Computed values

[LAK on r²SCAN geometries] a-InGaZnO (In:Ga:Zn = 2:1:1), hydroxyl's H at interstitial H (charge -1; with two electrons trapped on metals) (remark: such values missed their lab check, which had only other elements; a learned potential made the glass; most sites may ionize in a larger cell; some sites aren't minima in HSE06; most sites include a lasting rearrangement of the glass; most sites are probably less stable than at charge +1): ²H C_Q magnitude (mean of 33 sites) = 0.237 MHz, magnitude of the ²H NQCC C_Q, lowest of 33 sites = 0.088 MHz, upper end of the range of ²H C_Q magnitudes at 33 sites = 0.301 MHz, 1σ dispersion in the magnitude of C_Q (e²qQ/h) for ²H over 33 sites = 0.050 MHz, arithmetic mean of the ²H C_Q magnitudes at the 6 sites where the O carrying the H is bound to 2 In and 1 Zn = 0.253 MHz
[LAK on r²SCAN geometries] amorphous ternary oxide containing gallium and zinc in a mole ratio of 1 to 2, H on metal at interstitial H (charge -1) (remark: such values missed their lab check, which had only other elements; a learned potential made the glass; some sites include a lasting rearrangement of the glass; most sites probably have a lower form): mean absolute value of C_Q(H-2) over the 16 sites bonded to 2 Zn = 0.064 MHz
[LAK on r²SCAN geometries] a-InGaZnO (In:Ga:Zn = 2:1:3), H on metal at an O vacancy holding two H (charge +2) (remark: such values missed their lab check, which had only other elements; a learned potential made the glass; some sites include a lasting rearrangement of the glass): ²H C_Q magnitude (mean of 7 sites) = 0.055 MHz, magnitude of the ²H NQCC C_Q, lowest of 7 sites = 0.029 MHz, upper end of the range of ²H C_Q magnitudes at 7 sites = 0.068 MHz, 1σ dispersion in the magnitude of C_Q (e²qQ/h) for ²H over 7 sites = 0.013 MHz